Calculated properties

ordered CoGe0.25Si0.75 (R3) / r²SCAN / unit-cell edge length a 6.254 angstrom / c-axis length 7.714 angstrom
Ti3MoSi4 (Pm), tin-for-silicon substitution (SnSi) (site 4 of 4), doped with 25% tin / GGA-PBEsol / unit-cell edge length a 5.041 angstrom / unit-cell parameter b 3.711 angstrom / c-axis length 6.698 angstrom / average nearest-neighbor distance at the 9-coordinate dopant site 2.736 angstrom / relative change in mean atomic volume 9.609 %
Al4Hf2C5 (R-3m), In substituting for Al (site 1 of 2), 25% In / GGA-PBE / unit-cell edge length a 3.373 angstrom / c-axis length 42.29 angstrom / average nearest-neighbor distance at the 4-coordinate dopant site 2.284 angstrom / relative change in mean atomic volume 5.901 %
ZrSSe (P-3m1) / rev-vdW-DF2 / unit-cell edge length a 3.714 angstrom / c-axis length 11.97 angstrom / density 4.697 g cm⁻³ / mean nearest-neighbour (NN) spacing 2.607 angstrom / average layer-to-layer distance 5.986 angstrom
Y3AlN4 (R-3m), oxygen-for-nitrogen substitution (ON) (next to 6 Y), sublattice concentration 1/16 / GGA-PBEsol / unit-cell edge length a 3.314 angstrom / c-axis length 32.13 angstrom / average nearest-neighbor distance at the 6-coordinate dopant site 2.412 angstrom / relative change in mean atomic volume -0.584 %
Ni2AuAlSb2 (R3m), Pb substituting for Sb (4-fold site), 1 in 8 / GGA-PBEsol / unit-cell edge length a 4.180 angstrom / c-axis length 21.02 angstrom / average nearest-neighbor distance at the 4-coordinate dopant site 2.596 angstrom / relative change in mean atomic volume 0.833 %
LiCd (R-3m) / GGA-PBEsol / unit-cell edge length a 3.000 angstrom / c-axis length 14.38 angstrom / density 5.306 g cm⁻³ / mean nearest-neighbour (NN) spacing 2.957 angstrom / minimum interatomic distance 2.957 angstrom
HfVS4 (P-3m1), Ta substituting for Hf, 1 in 4 / PBE+D3(BJ) / unit-cell edge length a 3.396 angstrom / c-axis length 11.19 angstrom / average nearest-neighbor distance at the 6-coordinate dopant site 2.457 angstrom / relative change in mean atomic volume -2.204 %